Simulation summary

Formula & Case & Theory & Remark & log10 of the frequency factor in s⁻¹ at 25 °C, zero-point term included & log10(k/s⁻¹) at 400 °C, with the molecule already next to the bond & Decadic logarithm of the rate in s⁻¹, normalised per bond, with the dissolved molecules in equilibrium with 1 bar of gas at 400 °C & log10 of the frequency factor in s⁻¹ at 400 °C, zero-point term included & log10(k/s⁻¹) at 900 °C, with the molecule already next to the bond & Decadic logarithm of the rate in s⁻¹, normalised per bond, with the dissolved molecules in equilibrium with 1 bar of gas at 900 °C \\
\hline
amorphous As$_{2}$Se$_{3}$ network & reaction Se-Se + H2 → Se-H + H-Se of one molecule with one Se-Se bond, at one 2.36 Å bond picked as typical, with the attacked Se bonded to 1 Se and 1 As, and the leaving Se to 1 Se and 1 As at an angle of 108° to the bond & transition-state theory on r2SCAN+rVV10 & not checked against measurements; a learned potential made the glass; other bonds change too; no tunnelling or back reaction & 12.5 & 5.1 & -5.0 & 12.2 & 7.9 & 0.0 \\
P-doped amorphous SiO2 (PSG) with eight Si atoms for every P atom (simulation cell Si$_{32}$P$_{4}$O$_{74}$) & reaction P=O + H2 → P(H)-OH of one molecule with one P=O bond, at one 1.46 Å bond picked for a low transition state, with the attacked P bonded to 4 O, and the double bond's O to 1 P & transition-state theory on r2SCAN+rVV10 & not checked against measurements; the glass is a bond-switching model; other bonds change too; the highest of 2 saddles; rough, as the saddle's unstable mode wasn't resolved; no tunnelling or back reaction & 9.0 & -2.4 & -7.5 & 10.1 & 3.1 & -1.8 \\